First-principles data

harmonic transition-state theory on rev-vdW-DF2 run on the reaction Ru(EtCp)* + O* → Ru* + cyclo[C(CH2CH3)CHCH(O)CHCH]* on Ru(10-11) (remark: this method missed its lab check on barriers; the path may rise further; only an estimate, as no saddle converged) finished: log10 of the forward rate constant in s⁻¹ (200 °C, per site at unit coverages) = -9.5, log10 of the forward rate constant in s⁻¹ (300 °C, per site at unit coverages) = -5.9, log10 of the forward rate constant in s⁻¹ (400 °C, per site at unit coverages) = -3.3, log10 of the backward rate constant in s⁻¹ (300 °C, per site at unit coverages) = 4.6
HSE06 on r²SCAN geometries run on amorphous mixed oxide of indium, gallium and zinc in the atomic proportions 3:1:1, H atom (neighbours Zn at 1.76 Å (which has 3 O), In at 1.91 Å (5 O), In at 2.01 Å (5 O); nearest O at 2.49 and 2.57 Å) at an O vacancy holding one H (charge -1; as H on metal; the missing O was bonded to 2 In and 1 Zn; nearest metals In at 1.6 Å, In at 2.1 Å, In at 2.2 Å, Zn at 2.6 Å and Zn at 3.1 Å) (remark: such values missed their lab check, which had only other elements; a learned potential made the glass; it may ionize in a larger cell; metals trap two of the electrons, and in HSE06 such forms are almost never as stable as charge +1) finished: quadrupole coupling C_Q of ²H = -0.050 MHz, field-gradient asymmetry η = 0.10
scalar-relativistic r²SCAN run on an isolated pair of neutral Cr and Hg atoms, lowest electronic state found, spin-unrestricted finished: expectation value of S² (0.3 Å apart) = 0.00, expectation value of S² (0.35 Å apart) = 0.00, expectation value of S² (0.4 Å apart) = 0.00, expectation value of S² (0.45 Å apart) = 0.00, expectation value of S² (0.5 Å apart) = 0.00, expectation value of S² (0.6 Å apart) = 2.09
HSE06 (partly with r²SCAN force constants) + T-matrix and Boltzmann transport run on gallium arsenide, vacancy on As's site, 1×10²⁰ cm⁻³ of defects in the +3 charge state, neglecting phonon-carrier scattering (remark: the same calculation in r2SCAN missed its lab check on dopants that give free carriers; the defect's scattering is probably a little low; a lower structure may have been missed; this charge state may not be the stable one) finished: lattice thermal conductivity at 300 K (free paths limited by boundaries to 20 nm) = 4.58 W/(m K), lattice thermal conductivity at 300 K (free paths limited by boundaries to 100 nm) = 7.59 W/(m K), lattice thermal conductivity at 300 K (free paths limited by boundaries to 1000 nm) = 11.4 W/(m K)
rev-vdW-DF2 run on Mg-doped stepped Ir(211) (one dopant atom on the Ir site 2.2 Å below the surface) (remark: this method missed its lab check on pure metals) finished: substitution energy (Mg taken from solid Mg, Ir returned to solid Ir) = -1.07 eV, segregation energy (from the like site 4.6 Å deep, negative if this site is favored) = -0.56 eV
HSE06 on r²SCAN geometries run on amorphous mixed oxide of indium, gallium and zinc in the atomic proportions 4:1:1, H atom (neighbours In at 1.82 Å (which has 5 O), In at 2.12 Å (5 O), Zn at 2.24 Å (4 O); nearest O at 2.36 and 2.51 Å) at interstitial H (charge -1; as H on metal; nearest metals In at 1.8 Å, In at 2.1 Å, Zn at 2.2 Å, Zn at 2.8 Å and Ga at 3.0 Å) (remark: such values missed their lab check, which had only other elements; a learned potential made the glass; the structure isn't a minimum in HSE06; usually not the lowest form at this charge) finished: quadrupole coupling C_Q of ²H = 0.058 MHz, field-gradient asymmetry η = 0.28
r²SCAN+rVV10//rev-vdW-DF2 run on dissociation of Cl from adsorbed SiCl2OC(CH3)(CHC(CH3)(O)), leaving SiClOC(CH3)(CHC(CH3)(O))* with Cl* also adsorbed, on the Si-terminated (111) facet of CoSi2 (remark: the same calculation in rev-vdW-DF2 missed its lab check) finished: activation barrier from the adsorbed reactant = 0.26 eV
ωB97M-V//ωB97X-D3(BJ) run on gaseous RuF(CO)4, name: tetracarbonylfluororuthenium finished: Ru 4d share of the orbital emptied by vertical ionization = 45 %, C 2p share of the orbital emptied by vertical ionization = 20 %, C 2s share of the orbital emptied by vertical ionization = 14 %, O 2p share of the orbital emptied by vertical ionization = 9 %, F 2p share of the orbital emptied by vertical ionization = 5 %, share of the orbital emptied by vertical ionization that lies outside the free atoms' occupied shells = 5 %
r2SCAN run on cubic carbon (No. 227), substitutional Rh dopant, net charge +1 e finished: displacement of Rh from the lattice site = 0.00 Å
r²SCAN-D4//ωB97X-D3(BJ) run on prereactive complex in the gas-phase abstraction reaction of MoO2Br2 with CH3 forming MoO2Br and CH3Br, doublet spin state (remark: not checked against measurements) finished: enthalpy at 298 K relative to the separated reactants = -6.1 kJ/mol
PBEsol on HSE06 geometries run on 4H-silicon carbide (No. 186), W incorporated on the Si sublattice, 4H polytype, charge 0, spin 1, on the quasi-cubic site of Si, about C3v symmetry, nucleus: W with 4 C at 2.02 to 2.07 Å, part of the defect and with the most spin finished: net spin on the atom (in its Voronoi cell) = 1.228 electrons
r²SCAN+rVV10 run on bare Mo(110) slab, Mo(CO)6 adsorbed on a full inhibitor layer of benzotriazole (bound by benzotriazole → C6H5N3*; 2.0 per nm²), less one molecule per cell,, simulation cell cross-section 1.54 nm² (remark: not checked against measurements; the adsorbed molecule has taken so much charge that it has all but reacted) finished: molecular adsorption energy (negative if bound) = -5.37 eV
r²SCAN+rVV10 run on amorphous SiO2 with 4.1 OH per nm², reaction O-H* + Hf(OiPr)4 → O-Hf(OiPr)3* + iPrOH (Hf(OiPr)4 = tetraisopropoxohafnium) at a full inhibitor layer of (dimethylamino)trimethylsilane (bound by SiMe3(NMe2) + H* → SiC3H9* + C2H7N; 2.8 per nm²), less one molecule per cell,, 1.45 nm² cell (remark: not checked against measurements; one patch of a glass that a learned potential made; the slab has a lower form) finished: reaction energy (from the separated reactants to the adsorbed products) = -1.46 eV, reaction energy (from the separated reactants to the separated products) = -0.42 eV
transition-state theory on r²SCAN+rVV10 run on a-Ta2O5 with a surface OH coverage of 4.7 per nm², reaction Ru(tmm)(CO)3 → Ru(tmm)(CO)2* + CO (Ru(tmm)(CO)3 = tricarbonyl(trimethylenemethane)ruthenium) at a full inhibitor layer of ethanol (bound by EtOH + OH* → C2H5O* + H2O; 4.7 per nm²), less one molecule per cell,, 1.27 nm² slab cell, gas phase at 10 Pa (remark: not checked against measurements; a higher saddle may lie on the way; from a constrained structure, not a true saddle; one patch of a glass that a learned potential made; the constraint may raise the top; the slab has a lower form; with estimated vibrations) finished: log10 of the prefactor of the reaction from the adsorbed state in s⁻¹ (250 °C) = 12.8, log10 of the rate constant of the reaction from the adsorbed state in s⁻¹ (250 °C) = -20.0
HSE06-D3(BJ)//r²SCAN+rVV10 run on a-HfO2 with a surface OH coverage of 6.7 per nm², tetrakis(tert-butoxo)hafnium adsorbed on a full inhibitor layer of (dimethylamino)trimethylsilane (bound by SiMe3(NMe2) + H* → SiC3H9* + C2H7N; 2.5 per nm²), less one molecule per cell,, simulation cell cross-section 1.19 nm² (remark: not checked against measurements; crowded by its periodic images; one patch of a glass that a learned potential made) finished: molecular adsorption energy (negative if bound) = -1.46 eV
ωB97M-V//ωB97X-D3(BJ) run on gaseous Fe(C4H6)(CO)3⁺, doublet, cation of: (butadiene)tricarbonyliron finished: electronic energy of the quartet relative to the doublet = 0.33 eV
scalar-relativistic r²SCAN run on an isolated pair of neutral H and Re atoms, lowest electronic state found, spin-unrestricted finished: expectation value of S² (0.3 Å apart) = 6.02, expectation value of S² (0.35 Å apart) = 6.02, expectation value of S² (0.4 Å apart) = 6.02, expectation value of S² (0.45 Å apart) = 6.02, expectation value of S² (0.5 Å apart) = 6.02, expectation value of S² (0.6 Å apart) = 6.03
PBEsol run on Si (Fd-3m), ordered alloy with Sb on 1 of 16 Si sites, neutral Si15Sb cell of symmetry F-43m, in tension along [111], other stresses relaxed finished: true tensile stress (at 15% tensile strain) = 16.4 GPa, true tensile stress (at 17.5% tensile strain) = 16.6 GPa, true tensile stress (at 20% tensile strain) = 16.4 GPa, true tensile stress (at 22.5% tensile strain) = 14.9 GPa
PBEsol run on tetragonal Sr3Hg2 (No. 127), cell and coordinates from the r²SCAN meta-GGA (remark: a lower, magnetic state may exist) finished: ballistic conductance per area (across the (001) plane) = 0.316 ×10¹⁵ S/m², ballistic conductance per area (across the (100) plane) = 0.244 ×10¹⁵ S/m², ballistic conductance per area (across the (110) plane) = 0.270 ×10¹⁵ S/m², ballistic conductance per area (across the (101) plane) = 0.326 ×10¹⁵ S/m², ballistic conductance per area (across the (111) plane) = 0.333 ×10¹⁵ S/m²
r2SCAN run on Mo5Si3 (I4/mcm), Si vacancy, the 4a Si site finished: relaxation volume (192-site supercell) = -5.5 Å³, distance from the vacant site to the nearest Si atom = 2.33 Å
r2SCAN run on amorphous gallium-zinc oxide (2:1 Ga:Zn), Ga atom (bonded to 4 O; 3.55 Å from the defect) (the higher in coupling of 2 such) at an O vacancy holding two H (charge +2; as one H on metal and a hydroxyl; the missing O was bonded to 3 Ga; nearest metals Ga at 1.6 Å, Ga at 2.0 Å, Ga at 2.3 Å, Zn at 3.1 Å and Ga at 3.2 Å) (remark: such values missed their lab check; a learned potential made the glass) finished: quadrupole coupling C_Q of ⁷¹Ga = 19.9 MHz, field-gradient asymmetry η = 0.23
PBEsol run on Pca2₁ ZrO2 with 3.12% Ba on cation sites, compensated by vacancies on 1.56% of O sites, in-plane lattice fixed to the polar phase's (111) plane at +3% biaxial strain, most stable orientation of this phase, one Zr31BaO63 special quasirandom structure (remark: not checked against measurements) finished: computed band gap (counting any defect levels) = 3.70 eV
r2SCAN run on amorphous In-Ga-Zn oxide (In:Ga:Zn = 1:1:4), O atom (bonded to 4 Zn; 3.07 Å from the defect) at an O vacancy holding one H (charge -1; as H on metal; the missing O was bonded to 1 In, 1 Ga and 2 Zn; nearest metals Zn at 1.6 Å, In at 1.6 Å, Zn at 2.1 Å, Zn at 2.4 Å and Ga at 2.9 Å) (remark: such values missed their lab check; a learned potential made the glass; it may ionize in a larger cell; metals trap two of the electrons, and in HSE06 such forms are almost never as stable as charge +1) finished: quadrupole coupling C_Q of ¹⁷O = -2.48 MHz, field-gradient asymmetry η = 0.79
ωB97X-D3(BJ) run on gaseous Sn(OH)3⁻, singlet, anion of: trihydroxotin finished: Hirshfeld charge on the Sn atom = 0.17 e, Hirshfeld charge on each hydroxo ligand = -0.39 e
rev-vdW-DF2 run on Sb_Co defect at a site 4.0 Å under the (0001) surface of ferromagnetically ordered Co finished: height of Sb above the clean surface's top atoms = -3.91 Å, displacement of Sb from the lattice site = 0.06 Å, distance from Sb to the nearest Co = 2.55 Å, Bader charge of Sb = 0.25 e, change in the slab's magnetic moment = -3.2 μB, largest displacement of a host atom = 0.17 Å
r²SCAN with half a core hole run on amorphous InGaZnO4, O atom (neighbours Ga at 1.86 Å (which has 5 O), Zn at 2.13 Å (5 O), In at 2.23 Å (6 O), In at 2.34 Å (6 O)), defect-free, quenched sample 6, 1 eV broadening, energy scale calibrated to ZnO's measured peak (remark: not checked against measurements; a learned potential made the glass) finished: peak cross-section of the O K-edge absorption (1st of 3 peaks) = 1.25 Mb, peak cross-section of the O K-edge absorption (2nd of 3 peaks) = 0.70 Mb, peak cross-section of the O K-edge absorption (3rd of 3 peaks) = 0.54 Mb
r²SCAN + Boltzmann transport with a constant mean free path run on hexagonal Zr5Sn3 (No. 193), cell and coordinates from the r²SCAN meta-GGA (remark: this method missed its lab check; a component's sign depends on the scattering that is assumed) finished: ordinary weak-field Hall coefficient at 295 K (negative if electron-like) (field along a) = -1.14 ×10⁻¹⁰ m³/C, ordinary weak-field Hall coefficient at 295 K (negative if electron-like) (field along c) = 10.8 ×10⁻¹⁰ m³/C, ordinary weak-field Hall coefficient at 295 K (negative if electron-like) (averaged over directions) = 2.85 ×10⁻¹⁰ m³/C
PBEsol on rescaled r²SCAN geometries run on Mo3Si (Pm-3n), free-standing 0.78 nm thick (110) film, 9 atomic layers, both faces Si-terminated (remark: this method missed its lab check on elements' work functions) finished: work function = 4.57 eV
transition-state theory on optB88-vdW//r²SCAN+rVV10 run on bare W(110) slab, reaction HfCpCl3 → Hf(C5H5)Cl2* + Cl* (HfCpCl3 = trichloro(cyclopentadienyl)hafnium) at a full inhibitor layer of butanethiol (bound by BuSH → C4H9* + S* + ½ H2; 2.7 per nm²), 1.48 nm² slab cell, gas phase at 10 Pa (remark: not checked against measurements; no saddle was found; the inhibitors move aside, over an unknown barrier; the product can fall back, so it assumes a further step that takes 1 s; the products lie above the transition state; with estimated vibrations) finished: log10 of the net rate per site in s⁻¹, ignoring competing reactions (150 °C) = -14.5, log10 of the net rate per site in s⁻¹, ignoring competing reactions (250 °C) = -14.6, log10 of the net rate per site in s⁻¹, ignoring competing reactions (350 °C) = -14.6
PBE0-D3(BJ)//ωB97X-D3(BJ) run on gas-phase dissociation Ge(OH)(OtBu) → Ge(OtBu) + OH (remark: not checked against measurements) finished: bond dissociation energy at 0 K = 4.37 eV
transition-state theory on r²SCAN+rVV10 run on (100) surface of Si0.5Ge0.5 whose dimers each carry OH on silicon and H on germanium, on alternate sides of the row, etch step (*Ge)(*GeH)(*Si)Si(OH) + H2O(g) → (*GeH)(*Si)Si(OH)2 + *GeH (H2O breaking the Si-Ge back bond), Si site with initial bond lengths Si–O 1.66 Å, Si–Si 2.36 Å, Si–Ge 2.39 and 2.47 Å, cleavage of the 2.39 Å bond, 1.22 nm² surface cell (remark: this method missed its lab check on barriers; one random arrangement of the alloy) finished: log10 of the rate of crossing the barrier in s⁻¹ (from the gas at 1 Torr, per free site, 25 °C) = -13.4, log10 of the rate of crossing the barrier in s⁻¹ (from the gas at 1 Torr, per free site, 250 °C) = -7.1, log10 of the rate of crossing the barrier in s⁻¹ (from the gas at 1 Torr, per free site, 600 °C) = -3.7, log10 of the rate constant of crossing the barrier in s⁻¹ (from the adsorbed state, 25 °C) = -13.2, log10 of the rate constant of crossing the barrier in s⁻¹ (from the adsorbed state, 250 °C) = -2.5, log10 of the rate constant of crossing the barrier in s⁻¹ (from the adsorbed state, 600 °C) = 3.3
HSE06 on r²SCAN geometries run on amorphous gallium-zinc oxide (5:1 Ga:Zn), Ga atom (bonded to 4 O at 1.82 to 1.89 Å), defect-free quenched configuration #1 (remark: such values missed their lab check; a learned potential made the glass) finished: quadrupole coupling C_Q of ⁷¹Ga = -17.3 MHz